{"compound": "eta-Ta₂N₃", "space_group": "No. 62", "method": "DFT-r2SCAN", "enthalpy of formation [eV per atom]": -1.2}
{"compound": "triclinic N₂S₄O₂", "space_group": "No. 2", "system": "Hᵢ", "method": "the study of a defect in DD-RSH-CAM (in r2SCAN+rVV10's lattice)", "DD-RSH-CAM acceptor ionisation energy of the defect, measured from the valence band edge [eV]": 3.60, "distance of the deepest charge transition level from the closer band edge, calculated with DD-RSH-CAM [eV]": 2.14, "Hi donor transition level below the CBM, calculated with DD-RSH-CAM [eV]": 2.18, "DD-RSH-CAM defect formation energy of the +1 hydrogen interstitial at the valence band edge (relative to gaseous H₂) [eV]": -1.16}